Calculations on B substituting for one Al atom at a depth of 5.7 Å in Al-terminated NiAl(100) with rev-vdW-DF2 (remark: this method missed its lab check on pure metals; the clean slab may be magnetic) yield a formation energy of substitutional B at the Al site relative to BH3(g) − 3/2 H2(g) and Al(s) of 1.06 eV.
With RPBE on rescaled rev-vdW-DF2 geometries, we obtain for Pd substituting for one W atom at a depth of 2.2 Å in W(110) (remark: the same calculation in rev-vdW-DF2 missed its lab check on pure metals) a Pd_W defect formation energy with chemical potentials from solid Pd and solid W of 1.19 eV and an energy of segregation from the corresponding site 4.4 Å deep to this site (negative if favorable) of -0.06 eV.
Calculations on Zr replacing one Ni atom at a depth of 0.7 Å in Ni-terminated δ-Ni2Si(100) (unit cell with b < a < c) with RPBE on rescaled rev-vdW-DF2 geometries (remark: the same calculation in rev-vdW-DF2 missed its lab check on pure metals; the clean slab may be magnetic) yield an E_f(Zr_Ni) vs. solid Zr and FM bulk Ni of 0.44 eV.
With rev-vdW-DF2, we obtain for the Zr_Nb defect 4.1 Å beneath the Si-terminated (10-12) surface of NbSi2 (remark: this method missed its lab check on pure metals) a Zr_Nb defect formation energy with chemical potentials from solid Zr and solid Nb of 0.13 eV.
With r2SCAN+rVV10 on rescaled rev-vdW-DF2 geometries, we obtain for C49-TiSi2(021), Si-terminated, with one Si at 5.4 Å depth replaced by Pt (a < c < b setting) (remark: the same calculation in rev-vdW-DF2 missed its lab check on pure metals; the real surface would probably be partly covered by its own adatoms) a Pt_Si defect formation energy with chemical potentials from solid Pt and solid Si of 0.34 eV.
With BEEF-vdW on rescaled rev-vdW-DF2 geometries, we obtain for Hf in place of one Si atom in the top plane of the Si-terminated hexagonal MoSi2(10-11) surface (remark: the same calculation in rev-vdW-DF2 missed its lab check on pure metals) a Hf_Si defect formation energy with chemical potentials from solid Hf and solid Si of -0.03 eV and an energy of segregation from the corresponding site 4.5 Å deep to this site (negative if favorable) of -1.49 eV.
Calculations on the TiSi(210) slab with one In atom substituted at the Ti site 0.8 Å below its Si/Ti-terminated surface (unit-cell axes b < c < a, In not retained on the lattice site) with rev-vdW-DF2 (remark: this method missed its lab check on pure metals) yield a formation energy of substitutional In at the Ti site relative to InH3(g) − 3/2 H2(g) and Ti(s) of 0.02 eV and an energy of segregation from the corresponding site 5.1 Å deep to this site (negative if favorable) of -1.93 eV.
With rev-vdW-DF2, we obtain for Cu on one N site 2.1 Å below the TiN(100) surface (remark: this method missed its lab check on pure metals) an E_f(Cu_N) with μ_Cu from bulk Cu and μ_N = E(NH3, g) − 3/2 E(H2) of 5.56 eV.
With rev-vdW-DF2, we obtain for Ag_Ta defect at a depth of 3.3 Å in N-terminated ε-TaN(10-11) (remark: this method missed its lab check on pure metals) an Ag_Ta defect formation energy with chemical potentials from solid Ag and solid Ta of 4.72 eV.
Calculations on a single Ta impurity on a subsurface Co site 4.0 Å deep in ferromagnetic Co(0001) with RPBE on rescaled rev-vdW-DF2 geometries (remark: the same calculation in rev-vdW-DF2 missed its lab check on pure metals) yield an E_f(Ta_Co) vs. solid Ta and FM bulk Co of 0.09 eV.
Calculations on Bi-for-Ru substitution in amorphous Ru72B28 (mean value over the sites sampled) with r²SCAN (remark: not checked against measurements; a learned potential made the glass) yield a ΔE_sub, reference: bulk Bi, bulk Ru of 2.17 eV.
Calculations on the H_Zr defect 4.6 Å beneath the Si-terminated (021) surface of ZrSi2 (axes c < a < b, H sits at the side of the vacancy, whose formation is included) with r2SCAN+rVV10 on rescaled rev-vdW-DF2 geometries (remark: the same calculation in rev-vdW-DF2 missed its lab check on pure metals) yield a replacement energy of Zr by H, with ½ H2(g) as the H source and solid Zr as the Zr reservoir of 4.75 eV.
With BEEF-vdW on rescaled rev-vdW-DF2 geometries, we obtain for Cu(100) with one top-layer Cu atom replaced by Pd (remark: the same calculation in rev-vdW-DF2 missed its lab check on pure metals) a Pd_Cu defect formation energy with chemical potentials from solid Pd and solid Cu of -0.42 eV and an energy of segregation from the corresponding site 5.4 Å deep to this site (negative if favorable) of 0.00 eV.
Calculations on stepped Mo(321) with one top-plane Mo atom replaced by Sc with BEEF-vdW on rescaled rev-vdW-DF2 geometries (remark: the same calculation in rev-vdW-DF2 missed its lab check on pure metals) yield a Sc_Mo defect formation energy with chemical potentials from solid Sc and solid Mo of -1.25 eV and an energy of segregation from the corresponding site 4.0 Å deep to this site (negative if favorable) of -1.11 eV.
With r2SCAN+rVV10 on rescaled rev-vdW-DF2 geometries, we obtain for Zn in place of one Si atom 2.6 Å below the Si/Ti-terminated Ti5Si3(0001) surface (remark: the same calculation in rev-vdW-DF2 missed its lab check on pure metals; the slab may have a lower magnetic state) a Zn_Si defect formation energy with chemical potentials from solid Zn and solid Si of 1.69 eV and an energy of segregation from the corresponding site 5.1 Å deep to this site (negative if favorable) of -0.13 eV.
Calculations on the NiSi(010) slab with one Zn atom substituted at the Si site 5.0 Å below its Ni/Si-terminated surface (unit cell with b < a < c) with r2SCAN+rVV10 on rescaled rev-vdW-DF2 geometries (remark: the same calculation in rev-vdW-DF2 missed its lab check on pure metals) yield a Zn_Si defect formation energy with chemical potentials from solid Zn and solid Si of 0.70 eV.
Calculations on a single Hf-for-Ru substitution in the terminating Al/Ru plane of RuAl(110) with rev-vdW-DF2 (remark: this method missed its lab check on pure metals) yield a Hf_Ru defect formation energy with chemical potentials from solid Hf and solid Ru of -0.68 eV and an energy of segregation from the corresponding site 4.2 Å deep to this site (negative if favorable) of -0.89 eV.
Calculations on Li-for-Mo substitution in amorphous MoN (mean value over the sites sampled) with r²SCAN (remark: not checked against measurements; a learned potential made the glass) yield a ΔE_sub, reference: bulk Li, bulk Mo of -0.33 eV.
Calculations on H substituting for one Ti atom at a depth of 2.2 Å in Ti(0001) (H at the vacancy edge, cost of creating the vacancy included) with RPBE on rescaled rev-vdW-DF2 geometries (remark: the same calculation in rev-vdW-DF2 missed its lab check on pure metals; magnetic, but relaxed without spin; a whole plane shifted sideways, so it may depend on the slab's size; metastable, as a structure with a displaced host atom lies over 1 eV lower) yield a replacement energy of Ti by H, with ½ H2(g) as the H source and solid Ti as the Ti reservoir of 1.42 eV and an energy of segregation from the corresponding site 4.5 Å deep to this site (negative if favorable) of -0.05 eV.
Calculations on H substituting for one Ru atom at a depth of 2.3 Å in Ru(10-11) (H at the vacancy edge, cost of creating the vacancy included) with RPBE on rescaled rev-vdW-DF2 geometries (remark: the same calculation in rev-vdW-DF2 missed its lab check on pure metals) yield a replacement energy of Ru by H, with ½ H2(g) as the H source and solid Ru as the Ru reservoir of 2.54 eV and an energy of segregation from the corresponding site 4.4 Å deep to this site (negative if favorable) of 0.04 eV.
Calculations on Mg in place of one Si atom in the top plane of the Co/Si-terminated CoSi2(110) surface with rev-vdW-DF2 (remark: this method missed its lab check on pure metals) yield a Mg_Si defect formation energy with chemical potentials from solid Mg and solid Si of 0.08 eV and an energy of segregation from the corresponding site 3.8 Å deep to this site (negative if favorable) of -1.05 eV.